Calculated properties

We ran r2SCAN on NaBi₃O₂(AsO₄)₂ [P1] and found that its electron density-of-states effective mass is 0.70 mₑ, its effective density of states in the conduction band at 300 K is 1.5e+19 cm^-3, its energy distance from the lowest conduction band to the next is 0.59 eV, its mh is 1.9 mₑ, its hole density-of-states effective mass is 2.9 mₑ and its hole effective density of states (Nv) at 300 K is 1.2e+20 cm^-3.